Calculated properties

ωB97M-V//ωB97X-D3(BJ) gives the gas-phase dissociation Mo(MeCp)(CO)2⁺ → Mo(CO)2 + MeCp⁺ (remark: not checked against measurements; a ground state's spin is unsure) an energy change on dissociation at 0 K of 5.77 eV. r2SCAN meta-GGA gives a Ga atom (bonded to 4 O; to 5 O without the defect; 2.29 Å from the defect) at an O vacancy (charge +2; the missing O was bonded to 2 In and 1 Ga; nearest metals In at 2.2 Å, In at 2.2 Å, Ga at 2.3 Å, Ga at 3.5 Å and Ga at 3.5 Å) in amorphous In-Ga oxide (In:Ga = 1:1) (remark: not checked against measurements; a learned potential made the glass; without the cell's charged background, about 0.2 eV higher per unit of positive charge; with the core hole its sign may differ) an initial-state contribution to the Ga 1s binding energy shift from the average over Ga atoms in the defect-free film of 0.51 eV and a Ga 1s binding energy shift in the initial-state approximation, relative to the same atom without the defect of 0.68 eV.